Calculated properties

LaAgAlSi2 (I4mm, tetragonal); r2SCAN+D3(BJ)-ATM; volume 19.8 Å³ per atom